DFT results

According to r²SCAN, TiNb4VN6 (space group Pmm2, #25) has a volume per atom of 10.2 Å^3/atom. According to GGA-PBE, NiCuAl2 (space group P4/mmm, #123) has a volume per atom of 12.7 Å^3/atom.